dehydrated amorphous SiO2 with 1.4 free OH groups per nm² and strained, exposed Si atoms, reaction Hf(NMe2)4 → HfC4H12N2* + C2H6N* + C2H6N* (Hf(NMe2)4 = tetrakis(dimethylamido)hafnium) at a full inhibitor layer of butanethiol (bound by BuSH → C4H9S* + H*; 0.7 per nm²), in-plane cell area 1.45 nm² by r2SCAN+rVV10 (remark: an unconfirmed saddle; one patch of a glass that a learned potential made; the slab has a lower form) => Bader atomic charge of the O atom taking part in the reaction, at the transition state -1.62 e, Bader atomic charge of the Hf atom taking part in the reaction, at the transition state 2.48 e